[DFT (r2SCAN)] InP:As (F-43m, N_As = 3.1×10²⁰ cm⁻³, 1.56% of P sites), periodic array of neutral dopants, at the undoped r2SCAN+rVV10 lattice, site symmetry -43m (remark: not checked against measurements): average bond length around As = 2.608 Å, As off-center displacement = 0.00 Å, mean undoped-host bond length at the substitution site = 2.549 Å